Task: estimate the r2SCAN result for Sc5Ag in P4/mmm.
Answer: mean Sc Bader volume 20.9 Å3 and mean Ag Bader volume 30.6 Å3

Q: What does r²SCAN+U give for tetragonal cesium barium neptunium fluoride Cs2BaNpF8 in I-4m2?
A: The ΔH_f is -3.72 eV atom⁻¹.

Task: estimate the HSE06 result for NaSr2NpTe4 in P2/m.
Answer: calculated smallest direct gap 1.55 eV

Q: What does r2SCAN give for monoclinic PdInSn3 intermetallic in C2/m?
A: The mean Pd Bader volume is 20.9 Å3, the mean In Bader volume is 23.3 Å3 and the mean Sn Bader volume is 26.3 Å3.

Q: What does r2SCAN give for Ni3CuAl2 in Cmmm?
A: The ΔH_f is -0.42 eV atom⁻¹.

Task: estimate the r2SCAN result for rhombohedral La3Rh2Ir7 intermetallic in R-3m.
Answer: unscreened Drude plasma energy 3.20 eV, lowest unscreened intraband plasma energy over electric-field directions 3.14 eV, quasi-static Q_LSPR (−ε_1/ε_2) at 633 nm 0.18, percentage of solar radiation absorbed by an opaque slab 35 %, visible light transmittance of a 10 nm film 15 % and width of the photon-energy range with hyperbolic dispersion 0.00 eV

Task: estimate the r2SCAN result for hexagonal NaY3SiS7 in P63.
Answer: Pugh's ratio B/G 1.96, compressional wave velocity 5.58 km/s, shear-wave speed c_s 3.08 km/s, average acoustic velocity 3.43 km/s, Debye temperature (Θ_D) 373 K and glass limit of κ_lat 0.87 W/mK

Q: What does r²SCAN+rVV10 give for InGa2UCl8 in P2/m?
A: The mean atomic volume is 31.8 A^3/atom.

Task: estimate the r2SCAN result for hexagonal MgNi3Ga2 intermetallic in P6/mmm.
Answer: CIELAB lightness L* 79, CIELAB a* 3, CIELAB b* 7 and C* 7

Q: What does r²SCAN + SOC give for triclinic C6H8Li2O10S2 in P-1?
A: The valence-band spin splitting Δ_v is 0.00 meV, the valence-band spin-splitting constant is 0.00 eV Å, the spin splitting of the conduction band is 0.00 meV and the conduction-band spin-splitting coefficient α is 0.00 eV Å.

Task: estimate the r²SCAN+rVV10 result for monoclinic cesium scandium sulfide Cs3ScS3 in C2/m.
Answer: per-atom electron population of the occupied Cs(5p) states 6.0, occupied Cs 5p band center relative to the valence band maximum -7.75 eV, per-atom electron population of the occupied Sc(3d) states 1.7, per-atom electron population of the occupied S(3p) states 5.1 and occupied S 3p band center relative to the valence band maximum -0.84 eV

Q: What does r2SCAN give for Y2Ni3PtSi4 in P-4m2?
A: The per-atom electron population of the occupied Y(4d) states is 2.3, the Y 4d-band center vs. E_F (occupied states) is -2.98 eV, the per-atom electron population of the occupied Ni(3d) states is 8.9, the Ni 3d-band center vs. E_F (occupied states) is -2.57 eV, the per-atom electron population of the occupied Pt(5d) states is 8.9 and the Pt 5d-band center vs. E_F (occupied states) is -4.62 eV.

Q: What does r2SCAN give for NaCu(IO3)3 in P-1?
A: The stiffness coefficient c44 is 22.4 GPa, the stiffness coefficient c55 is 19.2 GPa, the stiffness coefficient c66 is 16.7 GPa, the stiffness coefficient c14 is -0.6 GPa, the stiffness coefficient c15 is 8.8 GPa and the stiffness coefficient c16 is -1.5 GPa.

Task: estimate the r2SCAN result for monoclinic BaS4O13 in C2/c.
Answer: stiffness coefficient c44 12.4 GPa, stiffness coefficient c55 19.5 GPa, stiffness coefficient c66 19.7 GPa, stiffness coefficient c15 6.5 GPa, stiffness coefficient c25 5.3 GPa and stiffness coefficient c35 8.3 GPa

Q: What does r²SCAN+rVV10 give for triclinic C14H24N6Rb2 in P-1?
A: The hole mass 12° off the ab-plane normal is 1.1 m_0 and the m_h* (8° from a) is 3.3 m_0.

Q: What does r2SCAN give for 4H-Ag in P63/mmc?
A: The absorption cross section per unit volume of a small sphere in water from 400 to 700 nm is 59 μm²/μm³ and the absorption cross section per unit volume of a small sphere in water from 700 to 1350 nm is 0.69 μm²/μm³.

Q: What does r²SCAN+rVV10 give for Cd3ZnSe4 in P-43m?
A: The m_e* is 0.11 m_0.

Q: What does r²SCAN+rVV10 shifted to the HSE06 gap give for monoclinic mercury osmium chloride HgOsCl6 in C2/c?
A: The calculated absorption onset energy minus bandgap is 0.04 eV, the direct absorption onset at α = 10 μm⁻¹ is 2.52 eV, the 589 nm absorption coefficient due to k-conserving transitions is 0.92 per μm and the ideal PCE at 0.5 μm absorber thickness (direct transitions only) is 18.4 %.

Q: What does r2SCAN give for Cr2Rh8Pt in C2/m?
A: The distance between the nearest chromium and rhodium atoms is 2.63 Å, the Rh–Rh nearest-neighbor distance is 2.64 Å and the distance between the nearest rhodium and platinum atoms is 2.70 Å.

Task: estimate the r2SCAN result for B2 ZrRh.
Answer: mean Zr Bader volume 13.6 Å3 and mean Rh Bader volume 21.8 Å3

Q: What does r²SCAN+rVV10 give for Ba2NiSbN in P4/mmm?
A: The per-atom electron population of the occupied Ba(5p) states is 6.0, the Ba 5p-band center vs. E_F (occupied states) is -13.70 eV, the per-atom electron population of the occupied Ni(3d) states is 8.6, the Ni 3d-band center vs. E_F (occupied states) is -2.09 eV, the per-atom electron population of the occupied Sb(5s) states is 1.8 and the Sb 5s-band center vs. E_F (occupied states) is -8.54 eV.

Task: estimate the r2SCAN result for orthorhombic Li2(OH)I in Pnma.
Answer: mean Li Bader volume 3.6 Å3, mean O Bader volume 21.9 Å3, mean H Bader volume 3.1 Å3 and mean I Bader volume 61.3 Å3

Q: What does r2SCAN give for orthorhombic Zr2NiIr intermetallic in Amm2?
A: The ΔH_f is -0.71 eV atom⁻¹.

Task: estimate the r2SCAN result for tetragonal La2MgAg intermetallic in P4/mmm.
Answer: mean atomic volume 29.5 A^3/atom